Calculated properties

Compound; Case; Functional; Remark; Result
V_O–S complex near the a-HfO₂/a-In₃GaZn₂O₈ interface; 0.1 Å into the amorphous HfO2 from interface 1; HISS; "one site in one model; shallow levels aren't counted; the defect moves or rebonds away from this site; includes a wider rearrangement of the stack; a more oxidized form may be more stable; its depth differs with its charge"; most stable defect charge state with the Fermi energy at the amorphous In₃GaZn₂O₈ valence-band edge 6 e
interstitial O near the interface of amorphous Al2O3 on amorphous In3GaZn2O8; 1.4 Å into the amorphous Al2O3 from interface 2, bonded to 1 Al + 2 O at charge +2, bonded to 3 Al + 1 In at charge -2; TASK; "one site in one model; shallow levels aren't counted; includes a wider rearrangement of the stack"; "most stable defect charge state with the Fermi energy at the amorphous In₃GaZn₂O₈ valence-band edge 0.00 e; stable defect charge for the Fermi level at the bottom of the conduction band of amorphous In₃GaZn₂O₈ -2 e"